First-principles data

Task: estimate the r²SCAN, with independent particles result for hexagonal TiZr2O3 in P-62m, no. 189 (gap: HSE06, wavelength: 430, period: 100, width: 30, height: 150).
Answer: index of refraction of the film at 430 nm 2.41 and film extinction coefficient at 430 nm 3.00